Simulation summary

free-standing (01-11) film of 6 cation layers cut from hexagonal (P-3m1) La2O3, bare slab, lateral cell dimensions optimized, areas based on the original cut, indices in the 3.9 × 3.9 × 6.1 Å basis by HSE06 on r2SCAN+rVV10 geometries (remark: not checked against measurements) → specific surface energy (mean of both faces) 0.65 J m-2, energy relative to the bulk hexagonal (P-3m1) phase 185.6 meV per cation, absolute electrostatic potential energy difference between the vacuum regions on either side of the slab 0.00 eV
gas-phase reaction Rh(acnac)3 → Rh(acnac)2 + acnac, acnac: 4-methylamino-3-penten-2-onato by a collision-limit estimate on PBE0-D3(BJ) (remark: not checked against measurements) → upper limit of log10 k∞ (k∞ in s⁻¹) at 200 °C -7.7, upper limit of log10 k∞ (k∞ in s⁻¹) at 300 °C -2.5, upper limit of log10 k∞ (k∞ in s⁻¹) at 400 °C 1.1
the gas-phase dissociation SnCl2(OMe) → SnCl(OMe) + Cl by r2SCAN-D4//ωB97X-D3(BJ) (remark: not checked against measurements) → BDE(0 K) 1.99 eV
amorphous In-Ga oxide (In:Ga = 3:1), In atom (bonded to 5 O; to 6 O without the defect; 2.48 Å from the defect) at an O vacancy (charge +2; the missing O was bonded to 3 In and 1 Ga; nearest metals Ga at 1.9 Å, In at 2.3 Å, In at 2.5 Å, In at 2.5 Å and In at 3.4 Å) by DFT (r2SCAN) (remark: such values missed their lab check, which had only other elements; a learned potential made the glass; includes a lasting rearrangement of the glass) → indium-115 quadrupolar coupling C_Q -140 MHz, electric field gradient asymmetry parameter 0.58
wurtzite aluminum nitride, V<sub>Al</sub>-Be<sub>Al</sub> associate, total magnetic moment 0 μB for q = -2 and 1 μB for q = -3 by DFT (r2SCAN) (remark: the spin is unsure; may be a broken-symmetry spin state; the pair isn't bound at some charges; such values missed their lab check) → 0 K emission peak width (FWHM) for capture of a CBM electron by the -2 charge state 0.50 eV, emission FWHM at 0 K for hole capture in charge state -3 0.42 eV
Al (aluminum) [Fm-3m], complex formed by two interstitial nitrogen atoms, supercell: 108 sites, separation: 3.20 Å, shared host neighbors: none, Al neighbors of each N: 4 by RPBE on rescaled r2SCAN geometries (remark: not checked against measurements; takes r2SCAN's k-mesh correction, which is too large for this functional; the interaction reaches far, so further shells and periodic images may matter) → pair binding energy (positive when binding is favorable) 0.165 eV
tetragonal lead titanate [P4mm], Ru<sub>Pb</sub> defect by hybrid DFT (HSE06) (remark: less sure for a partly filled d or f shell; the host's gap is unsure) → (4+/+) CTL above the VBM 0.61 eV, (4+/+) CTL below the CBM 2.54 eV, (+/0) CTL above the VBM 1.56 eV, (+/0) CTL below the CBM 1.59 eV, (0/-) CTL above the VBM 1.97 eV, (0/-) CTL below the CBM 1.17 eV
H adatom overlayer on Al-terminated CuAl<sub>2</sub>(001) (θ phase), supercell area of 1.46 nm² by r2SCAN+rVV10//rev-vdW-DF2 (remark: not checked against measurements) → E<sub>f</sub> per adsorbate at 0.7 nm⁻² (average, referenced to H<sub>2</sub>(g)) -0.07 eV, E<sub>f</sub> per adsorbate at 2.7 nm⁻² (average, referenced to H<sub>2</sub>(g)) -0.17 eV, E<sub>f</sub> per adsorbate at 5.5 nm⁻² (average, referenced to H<sub>2</sub>(g)) -0.18 eV, E<sub>f</sub> per adsorbate at 8.2 nm⁻² (average, referenced to H<sub>2</sub>(g)) -0.18 eV, E<sub>f</sub> per adsorbate at 10.9 nm⁻² (average, referenced to H<sub>2</sub>(g)) -0.16 eV, E<sub>f</sub> per adsorbate at 19.2 nm⁻² (average, referenced to H<sub>2</sub>(g)) -0.07 eV
amorphous InGaZnO4, Ga atom (bonded to 4 O at 1.81 to 1.88 Å), defect-free, quenched sample 7 by LAK on r2SCAN geometries (remark: such values missed their lab check; a learned potential made the glass) → NQCC C_Q for Ga-71 9.0 MHz
RhAl [Pm-3m], randomly placed Al vacancies, 11.8 per 100 lattice sites, or 24% of the Al sites by DFT (PBEsol) → closest Al···Al contact 2.70 angstrom, d<sub>min</sub>(Al–Rh) 2.41 angstrom, closest Rh···Rh contact 2.48 angstrom
an uncharged 180° domain wall in a CuInP2S6-type monolayer of CuInP2S6, started between two rows of mobile ions, two walls per 4 cells by DFT (PBEsol) (remark: not checked against measurements; the wall may be at a saddle, and functionals differ widely) → σ<sub>DW</sub> (negative if stripe domains are more stable) -5.48 meV/Å, wall width (from the steepest gradient between rows) 5.3 Å, max. polar off-centering between DWs divided by the monodomain value 1.01
nitrogen adsorption system on fcc rhodium (111) with one adsorbed atom per cell, surface cell area 100 Å² by DFT (r2SCAN) (remark: not checked against measurements) → k∥-conserving fraction of electron reflection 0.62, interband reflection fraction for electrons 0.38
the reaction Si2H6* → 2 SiH3* on Cu(111) by rev-vdW-DF2 (remark: this method missed its lab check; it probably has a faster way to split) → transition-state energy referenced to the vapour-phase reactant -0.91 eV
Ru(0001), with a quarter layer of O in hcp hollows (2×2), reacted HBr (split into Br (on Ru) and H (on Ru)), coverage 0.99 per nm² by r2SCAN on r2SCAN+rVV10 geometries (remark: other products may be lower) → work function with the adsorbate present 5.07 eV
Si DB backed by three Si atoms near the Si(001)/HfO<sub>2</sub> interface, 0.7 Å into the Si from interface 2, the lower (001) face of Si against HfO2, total charge 0, reaction: Si• + HCl → Si-Cl + H by HISS (remark: one path at one site in one model; the bonds that change differ from those named; the released atom ends up bonded, not free; an end point may not be fully relaxed; not checked against measurements) → forward activation energy 0.19 eV
unpassivated CoO(100) surface, ligand transfer O* + SF4 → O-SF3* + F*, which hands F to a top Co atom (originally bonded to 5 O), 1.42 nm² supercell by transition-state theory on r2SCAN+rVV10 (remark: not checked against measurements; a higher saddle may lie on the way; a surface atom is also pulled from its site) → log10 of the rate constant (s⁻¹) from the adsorbed state at 150 °C -2.6, log10 of the rate constant (s⁻¹) from the adsorbed state at 250 °C 0.3, log10 of the rate constant (s⁻¹) from the adsorbed state at 350 °C 2.4
amorphous In-Ga-Zn-O (In:Ga:Zn = 4:1:1), O atom (bonded to 2 In and 2 Zn; 2.95 Å from the defect) at an O vacancy holding one H (charge +1; as H on metal; the missing O was bonded to 4 In; nearest metals In at 2.0 Å, In at 2.3 Å, In at 2.6 Å, In at 2.6 Å and In at 3.5 Å) by DFT (r2SCAN) (remark: such values missed their lab check; a learned potential made the glass; the sign means little, as η is near 1) → electric quadrupole coupling constant C_Q of the O-17 nucleus -3.31 MHz, electric field gradient asymmetry parameter 0.90
an isolated pair of neutral Na and I atoms, lowest electronic state found, classical scattering by the repulsive part of the potential, by centre-of-mass energy by scalar-relativistic CCSD(T) (remark: not checked against measurements) → momentum-transfer cross section at 100 eV 3.72 Å², momentum-transfer cross section at 300 eV 2.23 Å², momentum-transfer cross section at 1000 eV 1.11 Å²
gas-phase dissociative electron attachment e⁻ + HfCp2H → HfCp2⁻ + H by r2SCAN-D4//ωB97X-D3(BJ) (remark: not checked against measurements) → minimum energy thermochemically required for the reaction at 0 K 2.90 eV
4-layer stack of BN in Ab Ca Ac Cb stacking, stacking sequence read from the bottom up, capital letters denote anions by DFT (LDA) (remark: not checked against measurements) → mean electrostatic potential at the atomic positions in layer 2 referenced to that in layer 1 (bottom layer counted first) -129.0 mV, mean electrostatic potential at the atomic positions in layer 3 referenced to that in layer 2 (bottom layer counted first) 0.0 mV, mean electrostatic potential at the atomic positions in layer 4 referenced to that in layer 3 (bottom layer counted first) 129.0 mV
amorphous In-Ga-Zn oxide (In:Ga:Zn = 1:3:6), Ga atom (neighbours O at 1.82, 1.83, 1.89 and 1.89 Å; nearest metal Zn at 2.89 Å), defect-free, quenched sample 1 by HSE06 ΔSCF on r2SCAN geometries (remark: not checked against measurements; a learned potential made the glass) → Ga 2p binding energy relative to the average for gallium in the defect-free film -0.01 eV
dissociation of adsorbed CFO into adsorbed CF and O on Ir(211) by optB88-vdW//rev-vdW-DF2 (remark: not checked against measurements) → surface reaction energy ΔE, each adsorbate in its own cell -0.03 eV
pristine (100) surface of TiN, reaction Ru(dmbd)(CO)3 → Ru(dmbd)(CO)2* + CO* (Ru(dmbd)(CO)3 = tricarbonyl(2,3-dimethylbutadiene)ruthenium), surface cell area 1.16 nm² by RPBE//r2SCAN+rVV10 (remark: r2SCAN+rVV10 missed its lab check on barriers) → activation energy from the adsorbed state 0.59 eV, TS energy relative to separated reactants 1.25 eV
(010) 180° domain wall in orthorhombic Pca21 Zr<sub>0.929</sub>Si<sub>0.071</sub>O<sub>2</sub>, tetragonal distortion pattern reversed across the wall, polar layers aligned, Pbca-like at the wall, single random configuration of 168 sites by r2SCAN+rVV10 (remark: not checked against measurements) → domain wall energy 40 mJ/m²
gaseous GaBr3(py), name: tribromo(pyridine)gallium by ωB97M-V//ωB97X-D3(BJ) (remark: not checked against measurements) → IE_v 9.76 eV, adiabatic IE 9.01 eV, EA (vertical) 0.87 eV, electron affinity E(optimized neutral) − E(optimized anion) 1.38 eV, vertical detachment energy of the anion 1.71 eV
aqueous-phase scission by H<sub>3</sub>PO<sub>4</sub> of the silicon–oxygen bond in Si(OH)<sub>3</sub>-OPO(OH)<sub>2</sub> (a cluster representing phosphorus-doped silica glass), associative pathway, 3 additional explicit waters, etchant concentration 1 mol/L by ωB97M-V/SMD//B3LYP-D4 (remark: this method missed its lab check) → Δ‡G at 25 °C (greatest increase from the reactants or any preceding local minimum) 27.2 kJ mol⁻¹, decadic logarithm of the Eyring–Polanyi rate per bond in s⁻¹ at 25 °C with etchant at 1 mol dm⁻³ 8.0, log10 of the bimolecular Eyring rate constant per bond (L mol⁻¹ s⁻¹, 25 °C, dilute limit) 8.4
reaction WH2Cp2* → WH2(Cp)* + (Cp)* on W(110) by optB88-vdW//rev-vdW-DF2 (remark: the same calculation in rev-vdW-DF2 missed its lab check; the barrier may be too low, as DFT didn't follow the whole path; the barrier may be far too high, as the path may not begin at the reactant's lowest pose; it probably has a faster way to split) → E<sub>TS</sub> − E<sub>IS</sub>, with the adsorbed reactant as initial state 0.52 eV, transition-state energy referenced to the vapour-phase reactant -4.29 eV
gaseous Sn(NCO)4, name: tetrakis(isocyanato)tin by ωB97M-V//ωB97X-D3(BJ) → N 2p character of the vertically ionized orbital 62 %, O 2p character of the vertically ionized orbital 34 %, root-mean-square orbital radius r<sub>rms</sub> of the electron removed by vertical ionization 2.5 angstrom
substrate-free ZrO<sub>2</sub> film 8 cation layers thick, cut parallel to the (110) plane of the monoclinic P21/c crystal, 1 added O (peroxo) per side per 39 Å² cell by r2SCAN+rVV10 (remark: not checked against measurements; rough) → singlet-to-triplet excitation energy 3.5 eV
chlorinated monoclinic HfO2(-111), with 9.2 Cl per nm², reaction Hf* + 4 Cl* + Hdmae(g) → Hf vacancy + HfCl3(dmae)(g) + HCl(g) (dmae = 2-dimethylaminoethoxide) at a top Hf atom (originally bonded to 4 O and 3 Cl), 1.31 nm² cell by ωB97M-V//r2SCAN+rVV10 (remark: r2SCAN+rVV10 missed its lab check on which materials etch; includes the strain of a crowded layer; may include a rearrangement of the surface) → overall reaction energy per atom removed 1.14 eV
gas-phase dissociative ionization e⁻ + SiH2=NH → SiHNH⁺ (rearranged) + H + 2 e⁻, parent molecule: silanimine by PBE0-D3(BJ)//ωB97X-D3(BJ) (remark: not checked against measurements) → minimum energy thermochemically required for the reaction at 0 K 9.36 eV
amorphous In-Ga-Zn-O (In:Ga:Zn = 2:1:3), H atom (of a hydroxyl; nearest O at 0.986 and 1.88 Å; its O has Zn at 2.07 Å (which has 5 O), In at 2.23 Å (6 O), In at 2.30 Å (6 O)) at interstitial H (charge +1; as a hydroxyl; nearest metals In at 2.3 Å, Zn at 2.5 Å, In at 2.6 Å, Zn at 3.0 Å and In at 3.1 Å) by DFT (r2SCAN) (remark: such values missed their lab check, which had only other elements; a learned potential made the glass) → ²H NMR quadrupolar coupling parameter C_Q 0.234 MHz, electric field gradient asymmetry parameter 0.05